DFT results

## CrSSe in P3m1, -1.5% biaxial strain in the (0001) plane
rev-vdW-DF2 results
strain along the (0001) plane normal: 1.696 %

## CoNi4Si10 in R-3m, +1.2% biaxial strain in the (0001) plane
DFT (LDA) results
strain along the (0001) plane normal: -0.718 %